Computed values

optB88-vdW gives hexagonal ZnLaAs (space group P63/mmc) a formation energy of -0.83 eV/atom.